DFT results

The (110) surface of half-Heusler MgCuBi (F-43m) was studied in the study of adsorption in HSE06 (starting from r2SCAN's structures), where its H adsorption energy (HSE06) equals -0.14 eV, its adsorption energy E_ads of CO calculated with the HSE06 hybrid functional equals -0.63 eV and its ΔE_ads(H) − ΔE_ads(CO) (HSE06) equals 0.49 eV.
TiAs2O7 (C2/c) was studied in DD-r2SCANH with spin-orbit coupling, where its DD-r2SCANH minimum direct gap minus fundamental gap equals 0.22 eV.